rhombohedral ordered MgSn0.5Si0.5O3 (space group R3, No. 146), +3% biaxial strain in the (0001) plane | GGA-PBE | strain energy Es 22.53 meV per atom | direction-averaged in-plane stress σip (positive for tension) 11.54 GPa